Calculated properties

monoclinic RhGa2CuS5 in Cm was studied in r2SCAN+rVV10, where its atomic volume equals 18.9 Å³ per atom.
orthorhombic Mn4V2Si5 in Ibam was studied in DFT (r2SCAN), where its atomic volume equals 12.2 Å³ per atom.
Within r2SCAN+U, orthorhombic MnNiO3 in Pnnm is found to have a magnetic moment per atom of 0.00 μB per atom. Experiment gives MnNiO3 (R-3) a saturation moment per atom of 0.088 μB (298 K, room temperature, not ground state).
Within r2SCAN0, rock-salt LiCl in Fm-3m is found to have a magnetic moment per atom of 0.00 μB per atom.